Computed values

a Zr2YCa3N6(0 1 0) slab (space group C2/m, monoclinic) (5.0 Å thin film) was studied in r2SCAN, where its computed energy band gap equals 0.00 eV.

Within PBEsol, PdCa2H4 (space group I4/mmm, tetragonal) (remark: without LO-TO splitting) is found to have a highest optical phonon frequency at Γ of 1764 cm-1.

Within PBEsol, SnCa2Se4 (space group Pbam, orthorhombic) (remark: doubtful: the gap is so narrow that the bands may be crossed or inverted) is found to have a computed smallest direct gap of 0.108 eV.

Within r²SCAN+rVV10, a neutral Ir-on-Al antisite in VIrCoAl (space group F-43m) (32-atom cell) (remark: doubtful: the average over energy may be far from the value at the Fermi level itself, and can even change the other way) is found to have a spin polarisation in the vicinity of the Fermi level of 54.72 %.

The (001) surface of Ta8Pt (space group Fmmm) (20.5 Å film) was studied in r2SCAN, where its surface energy equals 2.94 J/m².

The point defect Pd_Ni in AlAuNiZr (space group P-6m2, hexagonal) (1-in-8 replacement) was studied in PBEsol, where its substitution energy equals -0.47 eV.

Within r2SCAN, the point defect Pd_Ag in InZn2AgSr (space group C2, monoclinic) (1-in-5 replacement) is found to have an electronic DOS in a window of about ±0.4 eV centered on the Fermi energy of 0.482 states/eV per atom.

Within PBEsol, Na2Li2IrO4 (space group C2/m) is found to have a Debye temperature from elastic wave velocities of 411.2 K.

Within PBEsol, GaAg2Y3 (space group P4/mmm, tetragonal) is found to have an electronic DOS in a window of about ±0.4 eV centered on the Fermi energy of 0.770 states/eV per atom.

MgZnGeSiAs4 (space group I-4) was studied in HSE06, where its hole effective mass mh* harmonically averaged over directions equals 0.223 m0 and its ΔH_mix relative to Zn2GeSiAs4 (I-4) and Mg2GeSiAs4 (I-4) equals 11.87 meV/atom.

Within PBEsol, the point defect As_S (site 3 of 3) in SnAgLa3S7 (space group P6_3, hexagonal) (1-in-28 replacement) is found to have a substitution energy of 2.61 eV.

Within HSE06, a neutral vanadium-on-Ta antisite (next to 1 Hf, 3 Ta and 12 V) in V8Ta3Hf (space group P3m1, trigonal) (supercell size: 36 atoms, reference: pure elements) (remark: doubtful: it includes the strain energy of another functional's geometry) is found to have a defect formation enthalpy ΔHf of 0.93 eV.

Within r²SCAN+D3(BJ)-ATM, InAgSr3 (space group Cmcm, orthorhombic) is found to have an E_f of -0.31 eV atom⁻¹.

AgAuF6 (space group R-3, rhombohedral) was studied in PBEsol (remark: doubtful), where its R at 589 nm equals 46.34 %, its extinction coefficient at 589 nm equals 1.920 and its extinction coefficient at 193 nm equals 0.662.

AlSc5N6 (space group Cmmm, orthorhombic) was studied in PET-OMAD-S (machine-learned potential) (remark: without LO-TO splitting), where its highest optical phonon frequency at Γ equals 648 cm-1.

Within r²SCAN+SOC, the point defect Si_Ge in YLaGeSe (space group R3m, rhombohedral) (1-in-7 replacement) (remark: doubtful: it includes the strain energy of another functional's geometry) is found to have a substitution energy of 0.49 eV.

an AlFe3Sc2(10-10) slab (space group P6_3/mmc, hexagonal) (12.9 Å thin film) was studied in r2SCAN (remark: doubtful), where its vacuum work function equals 3.55 eV.

Within HSE06, a (11-20)-cut slab of AlSrSiH (approximately 8 Å thick) is found to have an IP of 4.27 eV.

a Cu2NpGe2(1 0 0) slab (space group I4/mmm, tetragonal) (4.0 Å thin film) was studied in PBEsol, where its electronic DOS in a window of about ±0.2 eV centered on the Fermi energy equals 1.464 states/eV per atom, its spin polarisation in the vicinity of the Fermi level equals 81.20 % and its maximum local spin moment equals 3.703 Bohr magnetons.

The (010) surface of SrAu2SnS4 (space group I222) (7.6 Å film) was studied in PET-OMat-S (machine-learned potential), where its surface energy equals 0.27 J/m².

Within HISS, a β-tungsten diphosphide(1 0 0) slab (6.3 Å thin film) is found to have an IP of 5.29 eV.

The (110) surface of Mn2Al (space group I4/mmm) (9.7 Å film) was studied in HSE06 (remark: doubtful: it includes the strain energy of another functional's geometry), where its surface energy equals 2.27 J/m².

Within HSE06, In2IrSr (space group Cmcm, orthorhombic) is found to have an electronic DOS in a window of about ±0.2 eV centered on the Fermi energy of 0.418 states/eV per atom.

Within r2SCAN, the point defect Cu_Ga in GaRh2LaGe (space group I4mm, tetragonal) (1-in-5 replacement) is found to have a unit cell dimension a of 4.247 Å, a cell parameter along the c axis of 10.33 Å, an average bond length at the dopant site (5 nearest neighbors) of 2.542 Å and a ΔV_atom/V_atom of -0.788 %.